Computed values

rhombohedral ScTi2FeO6 (No. 146) by PBEsol+SOC → net magnetic moment 0.3 μB/atom
orthorhombic Fe5Co6In (No. 71), -0.8% biaxial strain parallel to (001) by DFT-HSE06 → net magnetic moment 2.1 μB/atom
orthorhombic Fe5SbAs3 (No. 44), sheared by +2.25% between the [001] and [100] axes by DFT-HSE06 → net magnetic moment 1.4 μB/atom
trigonal RbLiRhF6 (No. 149) by DFT-r2SCAN → net magnetic moment 0.1 μB/atom